Calculated properties

Q: What does MEAM (force field) give for the (0001) surface of Pt2Cu (R-3m) (13.2 Å film)?
A: The surface energy σ is 1.22 J m⁻².

Task: estimate the r²SCAN+SOC result for a (11-20) slab of Y-Pd-Ag compound Y3PdAg2 (P-3m1) (10.0 Å film) (remark: doubtful: it includes the strain energy of another functional's geometry).
Answer: surface energy σ 1.06 J m⁻²

Q: What does vdW-DF-cx give for a tin substitutional on vanadium in V4AlSe8 (vanadium aluminum selenide) (F-43m) (1 in 8) (remark: doubtful: it includes the strain energy of another functional's geometry)?
A: The ΔE_sub is 2.24 eV.

Q: What does PBEsol+DMFT give for the (110) surface of IrRhAl2 (Fm-3m) (6.3 Å film)?
A: The calculated E_gap is 0.00 eV.